{"compound": "NaMgSc8N9", "space_group": "R3m", "system": "spin-restricted", "method": "DFT-r2SCAN", "average volume per atom [Å3/atom]": 12.4}